Computed values

Within hybrid DFT (HSE06), CaMgMnBi2 (space group P-3m1) is found to have a volume of 30 Å3/atom.
Cs2AuSn (space group F-43m, no. 216) (no spin) was studied in DFT (r2SCAN), where its E_f equals -0.3 eV/atom.
Within hybrid DFT (HSE06), Tl2BaCa(PO4)2 (space group P-3m1, no. 164) is found to have an E_f of -2.4 eV/atom.
LiCaSb (space group F-43m) was studied in DFT (r2SCAN), where its E_f equals -1.0 eV/atom.
Within r²SCAN+rVV10, Cu2ReCl6 (space group R-3, no. 148) is found to have a volume of 21 Å3/atom.
Mo2P3 (space group Cmc21, no. 36) was studied in DFT (r2SCAN), where its center of gravity of the occupied Mo d-projected DOS equals -3.37 eV.
In the lab, Ta2Ni (I4/mcm) shows a band gap of 0 eV (C16, a metal, no gap). CuAl2-type Ta2Ni was studied in DFT (PBE), where its calculated band gap equals 0.0 eV.
LiNiO2 (space group C2, no. 5) was studied in r²SCAN+U, where its volume equals 8 Å3/atom.